Calculated properties

compound  symmetry  case  functional  remark  result
NaYRuH₆  F4̄3m, no. 216  vacant ruthenium site (VRu), in the growth that favours it most  r2SCAN with HSE06 band edges  -  E_f(q = +2, EF = E_VBM) 0.11 eV; E_f(q = +1, EF = E_VBM) 2.99 eV; E_f(q = 0, EF = E_VBM) 4.48 eV; E_f(q = -2, EF = E_VBM) 10.11 eV
wolframite InTaO₄  -  native oxygen interstitial (Oᵢ), in the growth that favours it most  r2SCAN with HSE06 band edges  -  E_f(q = +2, EF = E_VBM) 1.20 eV; E_f(q = +1, EF = E_VBM) 1.84 eV; E_f(q = 0, EF = E_VBM) 3.09 eV; E_f(q = -1, EF = E_VBM) 6.25 eV; E_f(q = -2, EF = E_VBM) 8.84 eV
Ta9VO25  I-4  V vacancy, in the growth that favours it most  r2SCAN with HSE06 band edges  further charges may be stable  E_f(q = +3, EF = E_VBM) 0.46 eV; E_f(q = +2, EF = E_VBM) 1.83 eV; E_f(q = +1, EF = E_VBM) 4.02 eV; E_f(q = 0, EF = E_VBM) 6.04 eV; E_f(q = -1, EF = E_VBM) 8.14 eV; E_f(q = -2, EF = E_VBM) 10.86 eV
ZrO2  Pca21  B on O's site, site 4a at 0.23 0.96 0.75, in the growth that favours it most  r2SCAN with HSE06 band edges  further charges may be stable  E_f(q = +3, EF = E_VBM) -6.58 eV; E_f(q = +2, EF = E_VBM) -2.68 eV; E_f(q = +1, EF = E_VBM) 1.00 eV; E_f(q = -1, EF = E_VBM) 9.49 eV; E_f(q = -2, EF = E_VBM) 13.66 eV; E_f(q = -3, EF = E_VBM) 17.76 eV